atomic Cl adsorbed on Al/Ni-terminated NiAl(110) precovered with 8.5 O per nm², 0.94 nm² cell by rev-vdW-DF2 (remark: the surface itself rearranges; the layer rearranges into a higher form than its reference, and a lower one may exist) -> q_ads (Bader) -0.75 e, adsorbate-induced work function change -0.26 eV, highest harmonic wavenumber of the adsorbate 243 1/cm
amorphous InGaZnO4 (cooled at 3 K/ps), Ga atom (bonded to 4 O at 1.83 to 1.88 Å) (the higher in coupling of 2 such), defect-free, quenched sample 8 by r²SCAN with semicore states (remark: such values missed their lab check; a learned potential made the glass) -> nuclear quadrupole coupling constant C_Q of ⁷¹Ga 12.5 MHz
gas-phase dissociative ionization e⁻ + Ta(vinyl)Cl4 → Ta(vinyl)Cl3⁺ + Cl + 2 e⁻ by PBE0-D3(BJ)//ωB97X-D3(BJ) (remark: not checked against measurements) -> thermochemical onset at 0 K 10.52 eV
cubic platinum (Pt) [Fm-3m], Mg_Pt at the (111) intrinsic stacking fault by r2SCAN meta-GGA (remark: this method missed its lab check) -> change in fault energy per 1% of sites, estimated for a dilute random solid solution -6.1 mJ/m²
amorphous HfO2 with 6.7 OH per nm², reaction O-H* + HfCp2Me2 → O-Hf(C5H5)2Me* + CH4 (HfCp2Me2 = bis(cyclopentadienyl)dimethylhafnium) at a full inhibitor layer of butanethiol (bound by BuSH + OH* → C4H9S* + H2O; 3.3 per nm²), 1.19 nm² cell by HSE06-D3(BJ)//r²SCAN+rVV10 (remark: not checked against measurements; a spectator ligand has slipped on or left its metal; a surface atom is drawn up, over an unknown barrier; an unconfirmed saddle; one patch of a glass that a learned potential made) -> ΔE‡ relative to the separated reactants 1.65 eV, energy barrier with respect to the adsorbed state 2.40 eV, increase in TS energy caused by the inhibitor, relative to the uninhibited surface, each at its best site 2.13 eV
Cu(111) (clean surface), reaction Ru(tmm)(CO)3 → Ru(tmm)(CO)2* + CO* (Ru(tmm)(CO)3 = tricarbonyl(trimethylenemethane)ruthenium) at a full inhibitor layer of aniline (bound by aniline → C6H6N* + ½ H2; 5.4 per nm²), less one molecule per cell,, 1.48 nm² periodic slab, gas held at 10 Pa by transition-state theory on optB88-vdW//r²SCAN+rVV10 (remark: not checked against measurements; a surface atom is drawn up, over an unknown barrier; from a constrained structure, not a true saddle; the final products' energy is unknown; with estimated vibrations) -> log10 of the site-normalised net rate (s⁻¹) at 150 °C, parallel reactions not considered -29.2, log10 of the site-normalised net rate (s⁻¹) at 250 °C, parallel reactions not considered -23.8, log10 of the site-normalised net rate (s⁻¹) at 350 °C, parallel reactions not considered -20.0
gaseous SiBr2, name: dibromosilylene by binary-encounter-Bethe (BEB) theory on Hartree-Fock orbitals with an ωB97M-V threshold (remark: not checked against measurements) -> maximum total electron ionization cross section σ_max 11.2 Å², electron energy at the ionization cross section maximum 59 eV
gaseous LuMe2, name: dimethyllutetium by B2GP-PLYP-D3(BJ)//ωB97X-D3(BJ) (remark: not checked against measurements) -> VIE 6.00 eV, adiabatic ionisation energy 5.94 eV, vertical electron affinity (VEA) 0.87 eV, AEA 0.94 eV, E(neutral) − E(anion) at the anion's equilibrium geometry 0.93 eV
amorphous InGaZnO_x (In/Ga/Zn molar ratio 4/2/3), O atom (bonded to 2 In and 1 Ga; 2.87 Å from the defect) at interstitial H (charge +1; as a hydroxyl; nearest metals Ga at 2.3 Å, Zn at 2.4 Å, Ga at 2.8 Å, In at 3.1 Å and Zn at 3.2 Å) by LAK on r²SCAN geometries (remark: such values missed their lab check; a learned potential made the glass) -> nuclear quadrupole coupling constant C_Q of ¹⁷O 2.99 MHz
bare Ru(0001) slab, Ru atom (in O2Ru; bonded to 2 O, and to 2 Ru of the surface) of reacted RuO4 (split into O2Ru (on Ru) and 2 × O (on Ru)), adsorbed at a surface density of 0.99 × 10¹⁴ per cm² by r²SCAN on r²SCAN+rVV10 geometries (remark: other products may be lower) -> Ru Bader charge (ground state) 1.08 e, net Bader charge of the core-ionized ruthenium atom, core-hole charge included 0.70 e, Bader electrons gained by the adsorbate upon core-hole creation (overestimates the charge transfer) 1.16
gas-phase reaction Ni(CO)3(PMe3) → Ni(CO)2(PMe3) + CO by a collision-limit estimate on r²SCAN-D4//PBE0-D3(BJ) (remark: not checked against measurements) -> log10(k∞,max/s⁻¹) at 200 °C 1.6, log10(k∞,max/s⁻¹) at 300 °C 4.6, log10(k∞,max/s⁻¹) at 400 °C 6.7
a 3-atom Sb cluster on Ta(110), lowest flat-lying form by r²SCAN+rVV10 -> shortest Sb-Sb distance in the cluster 3.10 Å, shortest adsorbate–Ta(surface) distance 2.76 Å, net Bader charge of the cluster -1.54 e, net spin magnetization of the cluster by Hirshfeld partitioning 0.0 Bohr magnetons, energy to detach the cluster from the support with its shape held frozen (positive if bound) 10.99 eV
O-site vacancy in amorphous quaternary In–Ga–Zn–O, In:Ga:Zn = 2:1:2, independent structural model 5 with 161 atoms by r2SCAN meta-GGA (remark: a learned potential made the glass; not checked against measurements) -> E_mean over all locally relaxed O sites − E_min (lowest found), charge state +2 1.92 eV, σE over all O sites (q = +2, each only locally relaxed) 0.75 eV
a (110) superlattice of perovskite SrTiO3 and BaZrO3, 3 and 1 cation planes in turn, stress-free, space group Pmc21, pseudocubic axes a ≤ b by r²SCAN+rVV10 (remark: this method missed its lab check; the cell is polar, so this may be a frozen ferroelectric's response; omits the quantum motion that keeps real SrTiO3 non-polar) -> soft TO mode frequency for E ∥ a 46 1/cm, soft-mode frequency (E ∥ b) 46 1/cm, soft-mode frequency along the c axis 144 1/cm, fractional soft-mode contribution to ε_ion along a 0.18, Δε_soft/ε_ion along b 0.18, ratio of the soft-mode dielectric strength to the ionic permittivity along c 0.38
non-crystalline SiCN hydrogenated to 39 at.% H (cell formula Si36N22C28H54), reaction Si-CH3 + H2S → Si-SH + CH4 of one molecule with one Si-CH3 bond, attack on Si bonded to 1 N and 3 C, cleaving one 1.88 Å bond to C that carries 3 H and 1 Si, at 106°, 112° and 116° to that bond, site chosen for low TS energy by transition-state theory on r²SCAN+rVV10 (remark: not checked against measurements; the glass is a bond-switching model; no tunnelling or back reaction) -> log10 of the pre-exponential factor in s⁻¹ at 900 °C, including the zero-point contribution 11.9
Mn-on-Ru substitutional defect at a CsCl-type RuAl Σ5 (310)[001] symmetric tilt CSL boundary, 1.18 solute atoms/nm² by PBEsol + Landauer transport (remark: the same calculation in r2SCAN missed its lab check on pure metals' clean boundaries; what a magnetic solute adds depends strongly on the functional; may not be converged) -> ΔRA relative to the clean boundary -0.13 fΩ m², AR 2.11 fΩ m², electron reflection coefficient R (mean) 73.5 %, Landauer G/A 0.3478 ×10¹⁵ S/m²
amorphous Al2O3 with 7.2 OH per nm², reaction O-H* + HfCp2Cl2 → O-Hf(C5H5)2Cl* + HCl (HfCp2Cl2 = dichlorobis(cyclopentadienyl)hafnium), 1.11 nm² cell by r²SCAN+rVV10 (remark: not checked against measurements; one patch of a glass that a learned potential made; the slab has a lower form) -> reaction energy from the separated reactants to the adsorbed products -0.90 eV, net reaction energy with reactants and products at infinite separation -0.60 eV, by-product desorption energy 0.30 eV
gaseous InMe2(CH2Ph), name: (benzyl)dimethylindium by ωB97X-D3(BJ) -> zero point energy (ZPE) 5.162 eV
amorphous InGaZnO_x (In/Ga/Zn molar ratio 3/1/2), O atom (bonded to 4 In; 2.67 Å from the defect) at an O vacancy (charge +2; the missing O was bonded to 2 In and 2 Zn; nearest metals Zn at 1.9 Å, In at 2.2 Å, In at 2.3 Å, Zn at 2.5 Å and In at 3.6 Å) by r2SCAN meta-GGA (remark: not checked against measurements; a learned potential made the glass; without the cell's charged background, about 0.2 eV higher per unit of positive charge; with the core hole its sign may differ) -> O 1s binding energy shift in the initial-state approximation, relative to the O mean in the pristine film 0.20 eV, change in the atom's initial-state O 1s binding energy on introducing the defect 0.50 eV
otherwise H-covered Si(110), reaction SiH4(g) → SiH3* + H* (dissociative adsorption) at two bonded surface atoms (bare Ge and bare Ge), 1.25 nm² cell by r²SCAN+rVV10 -> transition-state interatomic distance of the Si–Ge bond made in the reaction 2.82 Å, transition-state interatomic distance of the H–Ge bond made in the reaction 1.65 Å, transition-state interatomic distance of the Si–H bond broken in the reaction 1.80 Å, lower limit of the transition-state imaginary frequency 305 1/cm
a 4-atom Ir cluster on monolayer WS2, unreacted with the surface by DFT (PBEsol) (remark: the same calculation in r2SCAN+rVV10 missed its lab check) -> energy of the heaped or upright form less the flat-lying form -1.13 eV
reactant complex of the gas-phase abstraction Cu(iPr-amd) + Cl → Cu(CH3CH(CH2)NC(CH3)NCH(CH3)CH3) + HCl, doublet; iPr-amd: N,N'-diisopropylacetamidinate by PBE0-D3(BJ)//ωB97X-D3(BJ) (remark: not checked against measurements) -> ΔH(298 K) relative to separated reactants -341.7 kJ mol⁻¹
c-indium sesquioxide, Cr_{In} center, charge +1, spin 1, on the In site with 6 O at a mean 2.19 Å, about C2 symmetry, nucleus: In with 6 O at 2.13 to 2.26 Å, 3.33 Å from the atom with the most spin, mean of 2 alike by DD-PBE0 on HSE06 geometries (remark: the sign means little, as η is near 1) -> CQ(¹¹⁵In) 96.8 MHz
O at the Σ5 [001] symmetric tilt grain boundary with (210) boundary plane in fcc Rh, 1.24 solute atoms/nm² by RPBE (remark: the same calculation in r2SCAN missed its lab check) -> segregation energy at the most stable site, relative to the most stable site in bulk Rh (negative = bound) -1.38 eV